Calculations on the reaction [C2H3O2]* + Mo(CO)6 → [C2H3O2]Mo(CO)5* + CO at a full inhibitor layer of acetic acid (bound by AcOH → C2H3O2* + ½ H2; 5.6 per nm²), less one molecule per cell, on clean TiN(100) (supercell area 1.78 nm², p$_{gas}$ = 10 Pa) with transition-state theory on optB88-vdW//r²SCAN+rVV10 (remark: not checked against measurements; an upper limit; other bonds change too; with estimated vibrations) yield a log10 of the reverse rate constant in s⁻¹ (250 °C) of 9.9.